## CsK3Cl2I2 in I4/mmm
PET-OMAD-S (machine-learned potential) results
remark: doubtful: the cell and its end members may not have kept one structure
energy relative to the composition-weighted average of K2ClI and Cs2ClI in their P4/mmm forms: 3.197 meV/atom

## Cs3KCl2I2 in I4/mmm
DFT-PBEsol results
remark: doubtful: the cell and its end members may not have kept one structure
energy relative to the composition-weighted average of K2ClI and Cs2ClI in their P4/mmm forms: 17.60 meV/atom